Computed values

Calculations on non-centrosymmetric orthorhombic HfO$_2$ (Pca2_1) with a cation-site La fraction of 12.5%, a compensating O-site vacancy fraction of 3.12% and the dopants filling neighbouring cation sheets one at a time perpendicular to the a direction (stress-free, Hf28La4O62 cell) with r2SCAN+rVV10 yield a mean Bader charge of La of 2.14 e, a mean Bader charge of Hf of 2.72 e and a mean Bader charge of O of -1.37 e.
With r2SCAN+rVV10, we obtain for lanthanum- and hydrogen-doped HfO$_2$ in the nonpolar Pbcn o-phase (6.25% of cation sites and 3.12% of anion sites, respectively) (stress-free, one quasi-random Hf30La2O62H2 cell) a mean Bader charge of La of 2.15 e, a mean Bader charge of Hf of 2.73 e, a mean Bader charge of O of -1.37 e and a mean Bader charge of H of -0.64 e.